compound & space group & measured & functional & bulk modulus [GPa] \\
\hline
Rb$_2$Tl$_4$O$_7$ & P$\bar{3}$1m, trigonal & - & r2SCAN+rVV10 & 79 \\
Mn$_2$Te$_3$O$_8$ & C2/c, monoclinic & - & r2SCAN+U & 43 \\
calcium cyanamide & R$\bar{3}$m, rhombohedral & - & r²SCAN & 75 \\
Dy$_2$MgTiO$_6$ & P2$_1$/c, monoclinic & - & r²SCAN & 182 \\
Na$_6$Ag$_7$ & R$\bar{3}$m, rhombohedral & - & r2SCAN+rVV10 & 39 \\
stannite CuZn$_2$InSe$_4$ & - & - & r2SCAN+rVV10 & 66 \\
germanium dioxide & Fdd2, orthorhombic & GeO2 (rutile, P42/mnm): bulk modulus 258 GPa (K' fixed at 7) & r2SCAN+rVV10 & 26 \\
ScNi8P2 & C2/m & - & r²SCAN & 199 \\
Sc$_4$CoPt & I422, tetragonal & - & r²SCAN & 90 \\
Sb2AsTe & R-3m & - & r2SCAN+rVV10 & 65 \\
Sc$_4$Ni$_2$In$_5$ & P2/m, monoclinic & - & r²SCAN & 79 \\
LaIrAl$_4$ & Pmma, orthorhombic & - & r²SCAN & 100 \\
Al$_2$Hf$_5$N$_3$ & R$\bar{3}$m, rhombohedral & - & r²SCAN & 181 \\
Hf6Co16Ge7 & Fm-3m & - & r²SCAN & 187 \\
EuDyCuS$_3$ & Pnma, orthorhombic & - & r2SCAN+rVV10 & 65 \\
Rb$_4$SnO$_4$ & P$\bar{1}$, triclinic & - & r²SCAN & 34 \\